Calculated properties

gas-phase EI fragmentation pathway Pb(OH)3 + e⁻ → [Pb(OH)2]⁺ + OH + 2e⁻ by B2GP-PLYP-D3(BJ)//ωB97X-D3(BJ) (remark: not checked against measurements) => thermochemical threshold energy at 0 K 10.37 eV
the gas-phase ion-pair formation e⁻ + n-C3F7I → CF2ICF2⁻ (as loosely held pieces) + CF3⁺ + e⁻, parent molecule: heptafluoro-1-iodopropane by B2GP-PLYP-D3(BJ)//ωB97X-D3(BJ) (remark: not checked against measurements) => thermochemical threshold energy at 0 K 9.73 eV
the gas-phase dissociative ionization e⁻ + CuCl(vtms) → CuCl⁺ + SiMe3(vinyl) + 2 e⁻, vtms: vinyltrimethylsilane by r²SCAN-D4//ωB97X-D3(BJ) (remark: not checked against measurements) => thermochemical threshold energy at 0 K 12.05 eV
gas-phase dissociative ionization e⁻ + SiMe2(SiH3) → SiMe2⁺ + SiH3 + 2 e⁻ by B2GP-PLYP-D3(BJ)//ωB97X-D3(BJ) (remark: not checked against measurements) => thermochemical threshold energy at 0 K 9.95 eV
gas-phase DEA reaction SiFCl + e⁻ → SiCl + F⁻ by B2GP-PLYP-D3(BJ)//ωB97X-D3(BJ) (remark: not checked against measurements) => thermochemical threshold energy at 0 K 2.92 eV
gas-phase dissociative ionization e⁻ + HfF(NMe2)2 → Hf(NMe2)2⁺ + F + 2 e⁻ by PBE0-D3(BJ)//ωB97X-D3(BJ) (remark: not checked against measurements) => thermochemical threshold energy at 0 K 12.36 eV
gas-phase dissociative ionization e⁻ + Se(vinyl) → Se + C2H3⁺ + 2 e⁻ by PBE0-D3(BJ)//ωB97X-D3(BJ) (remark: not checked against measurements) => thermochemical threshold energy at 0 K 11.97 eV
gas-phase dissociative ionization e⁻ + GeHMeCl2 → GeHCl2⁺ + CH3 + 2 e⁻ by CCSD(T)//ωB97X-D3(BJ) (remark: not checked against measurements) => thermochemical threshold energy at 0 K 11.58 eV
gas-phase electron-impact dissociative ionization CoCl2(NH3) + e⁻ → Cl⁺ + CoCl(NH3) + 2e⁻ by B2GP-PLYP-D3(BJ)//ωB97X-D3(BJ) (remark: not checked against measurements; spin-contaminated) => thermochemical threshold energy at 0 K 16.32 eV
gas-phase dissociative ionization e⁻ + GeMe2 → GeMe + CH3⁺ + 2 e⁻ by r²SCAN-D4//ωB97X-D3(BJ) (remark: not checked against measurements; a structure keeps a stray imaginary mode) => thermochemical threshold energy at 0 K 12.68 eV
the gas-phase dissociative ionization e⁻ + NtBu → (CH3)2CN + CH3⁺ + 2 e⁻, parent molecule: tert-butylnitrene by B2GP-PLYP-D3(BJ)//ωB97X-D3(BJ) (remark: not checked against measurements) => thermochemical threshold energy at 0 K 10.47 eV
gas-phase dissociative electron attachment e⁻ + BMe(NEtMe) → BMe + NEtMe⁻ by CCSD(T)//ωB97X-D3(BJ) (remark: not checked against measurements) => thermochemical threshold energy at 0 K 3.41 eV
gas-phase DEA reaction CFI + e⁻ → CF + I⁻ by PBE0-D3(BJ)//ωB97X-D3(BJ) (remark: not checked against measurements) => thermochemical threshold energy at 0 K -0.94 eV
gas-phase ion-pair formation e⁻ + TaF5(NCMe) → TaF4(NCMe)⁺ + F⁻ + e⁻, NCMe: acetonitrile by ωB97M-V//ωB97X-D3(BJ) (remark: not checked against measurements) => thermochemical threshold energy at 0 K 8.95 eV
gas-phase electron-impact dissociative ionization RuOF3 + e⁻ → F⁺ + RuOF2 + 2e⁻ by r²SCAN-D4//ωB97X-D3(BJ) (remark: not checked against measurements) => thermochemical threshold energy at 0 K 21.00 eV
the gas-phase dissociative ionization e⁻ + SeOF2 → SeF2⁺ + O + 2 e⁻ by ωB97M-V//ωB97X-D3(BJ) (remark: not checked against measurements) => thermochemical threshold energy at 0 K 14.23 eV
gas-phase dissociative ionization e⁻ + ZnMe(SMe) → ZnMe⁺ + SMe + 2 e⁻ by r²SCAN-D4//ωB97X-D3(BJ) (remark: not checked against measurements) => thermochemical threshold energy at 0 K 10.74 eV
gas-phase electron–ZnF2 collision process yielding the ZnF⁺ fragment ion, a neutral F atom and 2 free electrons by CCSD(T)//ωB97X-D3(BJ) (remark: not checked against measurements) => thermochemical threshold energy at 0 K 14.59 eV
gas-phase dissociative ionization e⁻ + SeEt2 → SeEt + C2H5⁺ + 2 e⁻ by r²SCAN-D4//ωB97X-D3(BJ) (remark: not checked against measurements) => thermochemical threshold energy at 0 K 10.67 eV
gas-phase electron–FeCl2(CO) collision process yielding the FeCl(CO)⁺ fragment ion, a neutral Cl atom and 2 free electrons by B2GP-PLYP-D3(BJ)//ωB97X-D3(BJ) (remark: not checked against measurements) => thermochemical threshold energy at 0 K 11.66 eV
the gas-phase dissociative electron attachment e⁻ + ZrCl4(C2H4) → ZrCl4⁻ + C2H4 by PBE0-D3(BJ)//ωB97X-D3(BJ) (remark: not checked against measurements) => thermochemical threshold energy at 0 K -1.36 eV
the gas-phase dissociative electron attachment e⁻ + SiHF3 → SiHF2 + F⁻ by CCSD(T)//ωB97X-D3(BJ) (remark: not checked against measurements) => thermochemical threshold energy at 0 K 3.72 eV
dissociative (e,2e) reaction of gas-phase YI yielding Y⁺ and atomic I by B2GP-PLYP-D3(BJ)//ωB97X-D3(BJ) (remark: not checked against measurements; includes a large, rough spin-orbit shift; a ground state's spin is unsure) => thermochemical threshold energy at 0 K 9.99 eV
gas-phase electron–SiOFBr collision process yielding the SiFBr⁺ fragment ion, a neutral O atom and 2 free electrons by PBE0-D3(BJ)//ωB97X-D3(BJ) (remark: not checked against measurements) => thermochemical threshold energy at 0 K 14.99 eV